Calculated properties

With optB88-vdW, we obtain for AlKO4Si (I-4) a mh* (harmonic average over directions) of 2.286 m₀. With DFT (r2SCAN), we obtain for ordered Hf0.25Ti0.75O2 (Cm) (ε_biax = +2% in the (001) plane, all other strains zero) a mh* (harmonic average over directions) of 3.139 m₀, an energy relative to the unstrained structure of 11.60 meV/atom and a ⟨σ∥⟩ (tension positive) of 7.764 GPa.